DFT results

Calculations on Zn_Ga–Mn_Ga in wurtzite GaN (charge +1, spin 1, about Cs symmetry, nucleus: Ga with 4 N at 1.92 to 2.03 Å, 3.2 Å from the atom with the most spin, mean of 2 alike) with PBEsol on HSE06 geometries yield a ⁶⁹Ga quadrupole coupling constant of 24.4 MHz and a Voronoi atomic spin population ρ of 0.010 electrons.